DFT results

DFT (r2SCAN) predicts that praseodymium stannate (Pr2Sn2O7) (space group Fd-3m) has an O 2p orbital occupancy per atom of 5.0 and an O 2p-band center vs. VBM (occupied states) of -1.77 eV.